1. the reaction N2H4* → 2 NH2* on Rh(211) precovered with 1.7 (MeCp) per nm², 1.78 nm² cell: rev-vdW-DF2 (remark: this method missed its lab check on clean surfaces' barriers; the layer has a lower arrangement that the search missed; the clean surface's cell may differ in width) energy of the transition state less that on the clean surface, both relative to the gas 0.34 eV
2. the reaction Ir(MeCp)(cod)* → Ir(cod)* + (MeCp)* on Ir(111) precovered with 3.7 NH per nm², 1.61 nm² cell, cod: 1,5-cyclooctadiene: r2SCAN+rVV10//rev-vdW-DF2 (remark: the same calculation in rev-vdW-DF2 missed its lab check on clean surfaces' barriers; the layer has a lower arrangement that the search missed; the barrier may be too high, as the path starts above the reactants' lowest state; the search may have missed a lower arrangement of the layer; the saddle is mainly another motion than the bond's breaking; it binds differently on the clean surface; the clean surface's value is doubtful) energy of the transition state less that on the clean surface, both relative to the gas 0.90 eV